HSE run on FeCo4Pt6Cu (Pmm2) (remark: doubtful: the cell isn't fully relaxed) finished: net magnetic moment μ = 1.2 μ_B/atom
mBEEF run on Mg5VO6 (C2/m), (010) surface, 9.0 Å film (remark: doubtful) finished: net magnetic moment μ = 0.2 μ_B/atom